First-principles data

amorphous InGaZnO4 (cooled at 3 K/ps), Zn atom (bonded to 4 O; 2.12 Å from the defect) at an O vacancy (charge +2; the missing O was bonded to 1 Ga and 2 Zn; nearest metals Ga at 2.0 Å, Zn at 2.1 Å, Zn at 2.7 Å, Ga at 3.1 Å and Ga at 3.1 Å) by LAK on r2SCAN geometries (remark: such values missed their lab check; a learned potential made the glass; the structure isn't a minimum in HSE06; includes a lasting rearrangement of the glass; the sign means little, as η is near 1) -> ⁶⁷Zn quadrupole coupling constant (C_Q) 14.9 MHz
amorphous indium gallium zinc oxide with an atomic ratio of In:Ga:Zn = 1:1:2, Zn atom (bonded to 4 O at 1.93 to 2.11 Å) (the higher in coupling of 2 such), quenched, defect-free, sample ID 2 by r2SCAN meta-GGA (remark: such values missed their lab check; a learned potential made the glass; the sign means little, as η is near 1) -> ⁶⁷Zn quadrupole coupling constant (C_Q) 19.7 MHz, EFG asymmetry parameter η 0.94
indium zinc oxide (amorphous, 1 In per 3 Zn), Zn atom (bonded to 4 O; 2.30 Å from the defect) at interstitial H (charge -1; as a hydroxyl; nearest metals Zn at 2.3 Å, Zn at 2.3 Å, Zn at 2.4 Å, Zn at 2.5 Å and Zn at 2.7 Å) by r2SCAN meta-GGA (remark: such values missed their lab check; a learned potential made the glass; it may ionize in a larger cell; metals trap two of the electrons, and in HSE06 such forms are almost never as stable as charge +1; includes a lasting rearrangement of the glass) -> ⁶⁷Zn quadrupole coupling constant (C_Q) 26.3 MHz, EFG asymmetry parameter η 0.73
amorphous indium gallium zinc oxide with an atomic ratio of In:Ga:Zn = 5:1:6, Zn atom (bonded to 4 O; to 5 O without the defect; 2.31 Å from the defect) at interstitial H (charge -1; as a hydroxyl; nearest metals Zn at 2.3 Å, Zn at 2.4 Å, In at 2.7 Å, In at 2.7 Å and In at 3.1 Å) by r2SCAN meta-GGA (remark: such values missed their lab check; a learned potential made the glass; metals trap two of the electrons, and in HSE06 such forms are almost never as stable as charge +1; includes a lasting rearrangement of the glass) -> ⁶⁷Zn quadrupole coupling constant (C_Q) 23.4 MHz, EFG asymmetry parameter η 0.82
amorphous In-Ga-Zn oxide (In:Ga:Zn = 1:3:2), Zn atom (bonded to 4 O at 1.89 to 2.14 Å), defect-free, quenched sample 4 by HSE06 on r2SCAN geometries (remark: such values missed their lab check; a learned potential made the glass) -> ⁶⁷Zn quadrupole coupling constant (C_Q) -33.5 MHz